First-principles data

trigonal Al9Ga3N2 (P-3m1)
functional: HSE06 hybrid DFT
formation energy: 0.0 eV/atom

FeCo9Zn2 (P4/mmm)
functional: DFT (PBEsol)
formation energy: 0.1 eV/atom

tetragonal Nb2MoIr (P4/mmm)
functional: DFT (PBEsol)
formation energy: -0.3 eV/atom

trigonal CoNi3SiGe (P3m1)
functional: DFT (PBEsol)
formation energy: -0.4 eV/atom

rhombohedral ZnSnO3 (zinc metastannate) (R-3c)
functional: r2SCAN meta-GGA
formation energy: -1.8 eV/atom

monoclinic AuCu2Sn4 (C2/m)
functional: HSE06 hybrid DFT
formation energy: 0.0 eV/atom

trigonal Co6NiGe2Si2 (P3m1)
functional: SevenNet-l3i5 (machine-learned potential)
formation energy: -0.3 eV/atom

orthorhombic B4N3Sb (Amm2)
functional: HSE06 hybrid DFT
remark: doubtful: it includes the strain energy of another functional's geometry
formation energy: -0.1 eV/atom

CaIrIn2 (Cmcm)
functional: OFR2
formation energy: -0.5 eV/atom

orthorhombic MnSe (manganese selenide) (Cmcm)
functional: r2SCAN meta-GGA
remark: not the ground state
formation energy: -0.9 eV/atom
observed: MnSe (Fm-3m): formation enthalpy -154.9 kJ/mol

tetragonal SrMoO4 (strontium molybdate) (I41/amd)
functional: HSE06 hybrid DFT
formation energy: -2.6 eV/atom
observed: SrMoO4 (I41/a): formation enthalpy -1561.1 kJ/mol (298 K)

hexagonal Mg3La3Pt2Ag (P-62m)
functional: r2SCAN meta-GGA
formation energy: -0.8 eV/atom

orthorhombic Ca3Ti2O7 (Imm2)
functional: DFT (PBEsol)
formation energy: -3.2 eV/atom
observed: Ca3Ti2O7 (Cmc21): formation enthalpy -4004 kJ/mol (298 K)

orthorhombic W3MoSi8 (Cmmm)
functional: r2SCAN meta-GGA
formation energy: -0.3 eV/atom

tetragonal LaCoAs2 (P4/nmm)
functional: MACE-MPA-0 (machine-learned potential)
formation energy: -0.9 eV/atom

trigonal ZrSnPtSe6 (P3m1)
functional: rev-vdW-DF2
formation energy: -0.7 eV/atom